| Crystal | Space group | Functional | net magnetization [Bohr magnetons per atom] |
|---|---|---|---|
| Tl2ZnFe(CN)6 | Fm-3m | r2SCAN+rVV10 | 0.0 |
| ZrTi4Be2N2 | I4/mmm | r²SCAN | 0.0 |
| SrNi2Ga3 | P6/mmm | r²SCAN | 0.0 |
| B2 TiNi | Pm-3m | r²SCAN | 0.0 |
| Th3ON2Te3 | I4/mmm | r2SCAN+rVV10 | 0.0 |
| C3HS2Cl3 | P-1 | r2SCAN+D4 | 0.0 |
| Cs3TlPoS | P-1 | optB86b-vdW | 0.0 |
| LiCoFeF6 | P321 | r2SCAN+U | 0.7 |
| VO | Pmmn | r2SCANh | 0.0 |
| Mg2InSbTe2 | P3m1 | r²SCAN | 0.0 |
| lead fluoride | P42/mnm | r2SCAN+rVV10 | 0.0 |
| Y2NiRuO6 | P21/c | r2SCAN+U | 0.0 |